With r2SCAN, we obtain for La$_{5}$AgAu$_{4}$ [P4/mmm] a ⟨V$_{Bader}$⟩(La) of 23.2 Å3, a ⟨V$_{Bader}$⟩(Ag) of 30.0 Å3 and a ⟨V$_{Bader}$⟩(Au) of 31.2 Å3.
With r2SCAN, we obtain for NbNi6In [P4/mmm] a ⟨V$_{Bader}$⟩(Nb) of 12.1 Å3, a ⟨V$_{Bader}$⟩(Ni) of 12.0 Å3 and a ⟨V$_{Bader}$⟩(In) of 14.2 Å3.